Calculated properties

| formula | symmetry | theory | V/N [Å³ per atom] |
|---|---|---|---|
| GaAl4As5 | P3m1, no. 156 | r2SCAN+rVV10 | 22.7 |